Calculated properties

r2SCAN+rVV10 on rev-vdW-DF2 geometries predicts that an ordered monolayer of the phosphonic acid C11H23O3P (R-PO(OH)2 → RPO3H* + H*, R = undec-10-enyl, H* on a surface anion) on clean (1̄11) surface of monoclinic ZrO₂ (2.25 molecules per nm², 1 per cell) (remark: not checked against measurements; protons moved, so the layer isn't quite the equation's product) has a per-molecule reaction energy ΔEr (from the uncoated surface and gaseous reactant, ΔEr < 0 favorable) of -4.52 eV.
r2SCAN+rVV10 on rev-vdW-DF2 geometries gives an ordered monolayer of the thiol C10H5F17S (R-SH → RS* + H*, R = 1H,1H,2H,2H-perfluorodecyl, H* on a surface anion) on adsorbate-free α-Al₂O₃(11̄02) (3.08 molecules per nm², 3 per cell) (remark: not checked against measurements) a per-molecule reaction energy ΔEr (from the uncoated surface and gaseous reactant, ΔEr < 0 favorable) of -2.30 eV.